First-principles data

AlIr$_4$ in I4/m | PBEsol | ΔE$_f$ -0.3 eV/atom
Al$_6$Ni$_3$Co$_2$Rh in P4mm, Fe replacing Rh, 1 of 4 replaced | PBEsol (remark: doubtful: the cells may be in different spin or electronic states, so their differences needn't come from the stated change) | total spin moment m$_s$ of the cell 0.023 μ_B
SnAu$_3$Ag in C2/c | PBEsol | cell length a 5.047 Å | unit-cell edge length b 14.77 Å | cell length c 5.085 Å | crystallographic density D$_x$ 15.03 g cm⁻³ | average nearest-neighbour interatomic distance 2.901 Å | conventional unit-cell parameter β 107.7 deg
Ga$_5$PAs$_2$Sb$_2$ in Cm, (010)-oriented surface, 4.1 Å thick layer | PBEsol | surface energy γ 0.5 J/m2
Ni$_2$Pt in I4$_1$/amd, (001)-oriented surface, 22.0 Å thick layer | r2SCAN | work function φ 5.2 eV
Al$_3$CaGe in P1, neutral Al-on-Ge antisite, supercell size: 25 atoms | HSE06 | near-Fermi-level density of states (DOS, window half-width ≈ 0.4 eV) 0.344 states/eV per atom
HgCd$_4$Te$_5$ in Cm, neutral Te-site vacancy (site 4 of 5), 30 atoms per supercell, pure elements as reference | LDA (remark: doubtful: it includes the strain energy of another functional's geometry) | ΔE$_f$ 2.3 eV
VB$_3$ in C2/m | mBEEF (remark: doubtful: it includes the strain energy of another functional's geometry) | ΔE$_f$ -0.5 eV/atom
HfCuSn in P31m, Au substituting for Cu, 1 in 9 | PET-MAD-S 1.6 (machine-learned potential) | substitution energy 0.0 eV
Li$_2$Cs$_3$Br$_5$ in Cm, I replacing Br (3-fold site), 1 of 15 replaced | r2SCAN | cell length a 7.615 Å | unit-cell edge length b 25.41 Å | cell length c 4.430 Å | average distance from the impurity site to the 3 nearest atoms 2.776 Å | relative change in volume per atom 1.624 %
Ru$_4$Y$_5$Ca in P4/mmm | PBEsol (remark: without LO-TO splitting) | maximum zone-center phonon frequency (no LO-TO splitting) 223 cm⁻¹
A15 V3Au in Pm-3n, Ga substituting for V, 1 in 24 | r2SCAN | cell length a 4.845 Å | average distance from the impurity site to the 14 nearest atoms 2.839 Å | relative change in volume per atom 0.316 %
MgSeO4 in Pnma | HSE06 | computed largest energy gap near the Fermi level 5.749 eV | computed gap between the highest occupied and lowest unoccupied levels 5.749 eV
Nb2PdAl3 in P63/mmc, (10-10) surface, 13.5 Å film | r2SCAN | work function φ 4.1 eV
AlBAs$_2$ in R3m, (11-20)-oriented surface, 7.3 Å thick layer | LDA | E$_{vac}$ − E$_{VBM}$ 5.4 eV
AgCuHgSiS4 in I-4, Se substituting for S, 1 in 16 | r2SCAN | substitution energy 0.3 eV
Sn$_3$Mg$_4$Ba$_2$Sb in P-4m2, Ge replacing Sb, 1 of 4 replaced | r2SCAN+SOC (remark: doubtful: it includes the strain energy of another functional's geometry) | substitution energy 0.7 eV
Fe$_6$V$_7$ in R-3m | PBEsol | magnetic moment per atom 0.3 μB per atom
Mg8Pt2Bi3 in Cmmm, (110) surface, 15.3 Å film | PET-OMat-S (machine-learned potential) | surface energy γ 0.6 J/m2
In$_2$CoSc$_3$ in P4/mmm, (110)-oriented surface, 9.0 Å thick layer | vdW-DF2 | near-Fermi-level density of states (DOS, window half-width ≈ 0.2 eV) 0.873 states/eV per atom | maximum atom-resolved spin moment 0.888 μ_B
Zn$_4$HgS$_3$Se$_2$ in Imm2, (100)-oriented surface, 3.9 Å thick layer | PBEsol | E$_{vac}$ − E$_{VBM}$ 5.7 eV
ZrMo2O8 in C2/m, Se substituting for O (site 3 of 3), 1 in 48 | HSE06 (remark: doubtful: it includes the strain energy of another functional's geometry) | substitution energy 2.0 eV
NiPd$_2$Sb$_6$ in P-31m, (10-10)-oriented surface, 11.4 Å thick layer | HSE06 | work function φ 4.7 eV
RuW$_4$V$_5$ in P4/mmm, (101)-oriented surface, 8.9 Å thick layer | r2SCAN+D3(BJ)-ATM | work function φ 3.8 eV